{"compound": "O-vacancy defect near the interface of an amorphous Al₂O₃ film on amorphous InGaZnO₄", "system": "6.4 Å into the amorphous InGaZnO4 from interface 1", "method": "HISS", "remark": "one site in one model; shallow levels aren't counted; the defect moves or rebonds away from this site; a lower structure may be missing", "lowest-formation-energy charge state with the Fermi level at the valence band edge of amorphous InGaZnO₄ [e]": 2, "stable charge state at the CBM of amorphous InGaZnO₄ [e]": 0.00}
{"compound": "model 2 of the a-SiO₂/a-InGaZnO₄ interface with a nearby O vacancy and added H", "system": "5.7 Å into the amorphous SiO2 from interface 2", "method": "TASK", "remark": "one site in one model; shallow levels aren't counted; the passivant doesn't stay bonded at the defect; its depth differs with its charge", "lowest-formation-energy charge state with the Fermi level at the valence band edge of amorphous InGaZnO₄ [e]": 3, "stable charge state at the CBM of amorphous InGaZnO₄ [e]": 1}